Calculated properties

ordered Sn₀.₂₅Si₀.₂₅Ge₀.₅ (P4̄m2), uniaxial strain ε = +3.6% along [001] by WC -> atomic volume 25.2 Å³/atom
ThCo₂Ge₂ (P4/nmm), opposite spins on successive (100) layers by PBEsol -> calculated band gap 0.00 eV
TiSiO₄ (titanium orthosilicate) (P4̄2₁m) by rigid-ion Morse (force field) -> isotropic shear modulus μ (Hill approximation) 137.6 GPa, VRH Young's modulus 350.6 GPa, C11 397.5 GPa, C12 145.0 GPa, C13 186.2 GPa, C33 533.3 GPa
InGaSb2 (P3m1) by PBEsol -> formation energy from the elements -0.07 eV atom⁻¹
ordered Hf₀.₂₅Zr₀.₇₅N (R3̄m), uniaxial strain ε = -2.25% along [0001] by WC -> average DOS within approximately ±0.2 eV of the Fermi level 0.301 states/eV per atom
ZrS₂ (zirconium(IV) sulfide) (P3̄m1) by LDA -> calculated lowest direct bandgap 1.283 eV
LaYN₂ (P4/mmm) by r2SCAN (remark: doubtful) -> average DOS within approximately ±0.2 eV of the Fermi level 0.029 states/eV per atom
Au₂In (I4/mmm) by LAK -> average DOS within approximately ±0.2 eV of the Fermi level 0.304 states/eV per atom
VO (vanadium monoxide) (R3̄m), uniaxial strain ε = +0.5% along [0001] by PBE+U -> magnetic moment per atom 0.00 μB per atom
Ag₃Au₃Sn₂ (R3m) by r2SCAN -> average DOS within approximately ±0.2 eV of the Fermi level 0.256 states/eV per atom
ordered SnS₀.₅Se₀.₅ (R3̄m) by PET-OMat-S (machine-learned potential) -> isotropic shear modulus μ (Hill approximation) 22.80 GPa, VRH Young's modulus 59.47 GPa, C11 81.14 GPa, C12 29.09 GPa, C13 42.53 GPa, C33 64.39 GPa
GeGaInSe₄ (I4̄m2) by PBE -> average DOS within approximately ±0.2 eV of the Fermi level 0.279 states/eV per atom